Computed values

trigonal Au$_{3}$Cu$_{5}$Sb$_{8}$ (P$\bar{3}$m1, No. 164), (0001) biaxial strain, ε = +1% / r²SCAN / density of electronic states g(E) within roughly 0.4 eV on either side of the Fermi level 0.419 states/eV per atom / E$_{strained}$ − E$_{unstrained}$ 1.769 meV atom⁻¹ / average in-plane stress (tensile positive) 1.397 GPa
trigonal Fe$_{3}$Pd$_{4}$Ni$_{2}$Si$_{3}$ (P$\bar{3}$m1, No. 164), lattice parameters set to Fe$_{3}$Co$_{4}$Ni$_{2}$Si$_{3}$ values / AM05 (remark: doubtful: the average over energy may be far from the value at the Fermi level itself, and can even change the other way) / density of electronic states g(E) within roughly 0.4 eV on either side of the Fermi level 0.755 states/eV per atom